First-principles data

Calculations on a substrate-free ZrO<sub>2</sub> film with a thickness of 6 cation layers, cut parallel to the (010) plane of the polar Pca21 crystal (polarization along c, chlorine substituted for oxygen 2:1 on both surfaces, 1 O replaced per surface per 27 Å² cell) with HSE06 on r2SCAN+rVV10 geometries (remark: not checked against measurements; the bare film is only metastable) yield a substitution energy per O replaced with 2 Cl, relative to the clean slab, with HCl as reactant and H<sub>2</sub>O as by-product (negative if exothermic) of -1.379 eV and a change in ionization potential relative to the bare film (from the bulk VBM, averaged over both surfaces) of 1.28 eV.